polar orthorhombic (Pca21) Hf0.5Zr0.5O2 with Sc on 12.5% of the cation sites and compensating vacancies on 3.12% of the O sites, biaxially strained (-2%) (111) film, one Hf14Zr14Sc4O62 special quasi-random supercell, monodomain state, direction 1 the long axis and direction 3 the polar axis, with P measured from fluorite | r2SCAN meta-GGA (remark: not checked against measurements; the polar phase is strongly distorted) | piezoelectric constant e31: 1.76 C/m² | piezoelectric constant e32: -2.03 C/m² | piezoelectric constant e15: 0.32 C/m² | piezoelectric constant e24: 1.20 C/m²
polar orthorhombic (Pca21) Hf0.5Zr0.5O2 with Mg on 3.12% of the cation sites and compensating vacancies on 1.56% of the O sites, (001) film at -2% biaxial strain, one quasi-random Zr16Hf15MgO63 cell, single domain, axis 1 the long one and 3 along the polarization as counted from fluorite | r²SCAN+rVV10 (remark: not checked against measurements) | piezoelectric constant e31: -0.55 C/m² | piezoelectric constant e32: -1.66 C/m² | piezoelectric constant e15: -0.01 C/m² | piezoelectric constant e24: 0.83 C/m²